First-principles data

[HSE06] c-BN, N-site S complexed with the B vacancy, charge +1, spin 1/2, about Cs symmetry, nucleus: B with 4 N at 1.54 to 1.56 Å, 1.54 Å from the atom with the most spin, mean of 2 alike (remark: may be spin-contaminated; in a test radical the isotropic part was over 25% off the all-electron value): isotropic ¹¹B hyperfine coupling a = -18.3 MHz, axial ¹¹B hyperfine coupling b (A∥ = a + 2b) = 2.89 MHz